First-principles data

Within DFT (LDA), orthorhombic magnesium silicon arsenide (space group Pna2_1) is found to have an electron effective mass of 0.37 m₀.
Li2CrOF5 (space group Cm) was studied in DFT-HSE06, where its volume equals 11 A^3/atom.
Within DFT-PBEsol, hexagonal Ti6Al2P (space group P-62m) (remark: without LO-TO splitting) is found to have a highest optical phonon frequency at Γ of 427 cm^-1.
hexagonal HfSe (space group P6_3/mmc) was studied in DFT-HSE06 (remark: doubtful: it includes the strain energy of another functional's geometry), where its energy relative to the P-6m2 phase equals 144.3 meV atom⁻¹.